Calculated properties

[r2SCAN+U+rVV10] CoPt(NH₃)₄(C₂O₄)₂·4H₂O in I222: magnetic moment per atom = 0.07 Bohr magnetons per atom